Task: estimate the PBEsol result for Zn₂SrSb₂ (10-11) (P-3m1) (6.9 Å slab).
Answer: average nearest-neighbour interatomic distance 2.729 Å, geometric slab thickness excluding atomic radii 6.829 Å and minimum nearest-neighbour distance 2.561 Å